First-principles data

DFT-PBEsol predicts that a single Mo adatom on Cu(111) (unreacted with the surface) (remark: the same calculation in r2SCAN+rVV10 missed its lab check) has an Eb = E_slab + E_atom − E_slab+atom of 2.87 eV.

r2SCAN+rVV10 gives a single Pt adatom on Si(111), with one CH3 on each top Si atom (including any reaction with the surface) (remark: this method missed its lab check; includes a reaction with the surface) an Eb = E_slab + E_atom − E_slab+atom of 4.12 eV.

r2SCAN+rVV10 gives a single Ti adatom on Co(0001) (unreacted with the surface) (remark: this method missed its lab check) an Eb = E_slab + E_atom − E_slab+atom of 4.98 eV.

rev-vdW-DF2 gives a single Ir adatom on hydroxylated monoclinic HfO2(-111), with 2.3 terminal OH and 2.3 bridging OH per nm² (including any reaction with the surface) (remark: the same calculation in r2SCAN+rVV10 missed its lab check; it reacts with the surface, and a lower structure may well be missing) an Eb = E_slab + E_atom − E_slab+atom of 3.71 eV.

rev-vdW-DF2 predicts that a single Cu adatom on 4H-SiC(0001), with one H on each top Si atom (unreacted with the surface) (remark: the same calculation in r2SCAN+rVV10 missed its lab check) has an Eb = E_slab + E_atom − E_slab+atom of 0.50 eV.

RPBE predicts that a single Ag atom adsorbed on Mo(110) (unreacted with the surface) (remark: the same calculation in r2SCAN+rVV10 missed its lab check) has an Eb = E_slab + E_atom − E_slab+atom of 2.25 eV.

RPBE gives a single Cu atom adsorbed on TiN(111) with a monolayer of NH in the positions the next N layer would occupy (unreacted with the surface) (remark: the same calculation in r2SCAN+rVV10 missed its lab check; an idealized termination) an Eb = E_slab + E_atom − E_slab+atom of 1.03 eV.

DFT-PBEsol predicts that the ruthenium adatom on graphene (unreacted with the surface) (remark: the same calculation in r2SCAN+rVV10 missed its lab check) has an Eb = E_slab + E_atom − E_slab+atom of 2.33 eV.

r2SCAN+rVV10 predicts that a single Ni atom adsorbed on clean InP(110) (including any reaction with the surface) (remark: this method missed its lab check; an atom lies within the surface; it reacts with the surface, and a lower structure may well be missing) has an Eb = E_slab + E_atom − E_slab+atom of 3.69 eV.

r2SCAN+rVV10 predicts that a single Sn adatom on bare GaN(10-10) (unreacted with the surface) (remark: this method missed its lab check) has an Eb = E_slab + E_atom − E_slab+atom of 2.84 eV.

r2SCAN+rVV10 gives a single Pd adatom on monolayer WSe2 (unreacted with the surface) (remark: this method missed its lab check) an Eb = E_slab + E_atom − E_slab+atom of 2.25 eV.

HSE06+D3(BJ)//r2SCAN+rVV10 predicts that a single Ru adatom on bare β-Si3N4(0001) (unreacted with the surface) (remark: the same calculation in r2SCAN+rVV10 missed its lab check; the surface is metastable, as it has a lower form) has an Eb = E_slab + E_atom − E_slab+atom of 5.10 eV.

rev-vdW-DF2 gives a single Ta atom adsorbed on clean GaAs(110) (including any reaction with the surface) (remark: the same calculation in r2SCAN+rVV10 missed its lab check; it reacts with the surface, and a lower structure may well be missing) an Eb = E_slab + E_atom − E_slab+atom of 5.50 eV.

r2SCAN+rVV10 predicts that a single Ta atom adsorbed on Ru(0001) (unreacted with the surface) (remark: this method missed its lab check) has an Eb = E_slab + E_atom − E_slab+atom of 8.05 eV.

r2SCAN+rVV10 predicts that a single In adatom on monolayer h-BN (unreacted with the surface) (remark: this method missed its lab check) has an Eb = E_slab + E_atom − E_slab+atom of 0.32 eV.

RPBE predicts that a single Ni atom adsorbed on Rh(111) (unreacted with the surface) (remark: the same calculation in r2SCAN+rVV10 missed its lab check) has an Eb = E_slab + E_atom − E_slab+atom of 3.20 eV.